| Crystal | Space group | Theory | Result |
|---|---|---|---|
| K3Pm3US8 | #166 | r2SCAN+rVV10 | sizes of spin moments without 4f moments (with spin-orbit coupling, U) 1.77 μB |
| Cs3Er2PuS6 | #12 | r2SCAN+rVV10 | sizes of spin moments without 4f moments (with spin-orbit coupling, Pu) 4.55 μB; net spin moment without 4f moments (with spin-orbit coupling) 4.85 μB per formula unit |
| Ca3Tb2PuN6 | #12 | r²SCAN | sizes of spin moments without 4f moments (with spin-orbit coupling, Pu) 2.15 μB; net spin moment without 4f moments (with spin-orbit coupling) 1.90 μB per formula unit |
| Rb2Sm2US6 | #12 | r2SCAN+rVV10 | sizes of spin moments without 4f moments (with spin-orbit coupling, U) 1.77 μB |